{"compound": "thermal ALD of MoSi2 on Mo/Si-terminated tetragonal MoSi2(110) from MoH2Cp2, then SiCl4, then H2", "system": "doses: 10 Pa for 2 s then 100 Pa for 10 s then 100 Pa for 10 s, with 5 s purges", "method": "a mean-field microkinetic model on rev-vdW-DF2 (worse than guessing on published processes)", "remark": "this model missed its lab check; the precursor already loosens a ligand as it lands; the model has no sink for the precursor's carbon, so any that stays limits growth; some by-products' volatility is assumed; no growth of MoSi2, with solid C favoured; that may be false, as this functional puts deposition too far uphill", "net per-cycle Mo growth at 400 °C [atoms/nm²]": 0.00, "net per-cycle Si growth at 400 °C [atoms/nm²]": 0.00}